First-principles data

Crystal & Symmetry & Theory & Free-carrier plasma frequency [eV] & √⟨v_F²⟩ [×10⁵ m/s] & ρ$_{0λ}$ product [×10⁻¹⁶ Ω m²] & Minimum unscreened plasma frequency [eV] & Highest plasma frequency ω$_{p}$ in any direction [eV] & ρλ product along the best axis [×10⁻¹⁶ Ω m²] \\
\hline
Ti5Sn3O & P63/mcm & r2SCAN meta-GGA & 2.36 & 2.48 & 23.5 & 1.69 & 3.32 & 13.6 \\
Mg2Pd7Sb2 & Imm2 & r2SCAN meta-GGA & 4.46 & 6.14 & 15.6 & 3.86 & 4.82 & 13.1 \\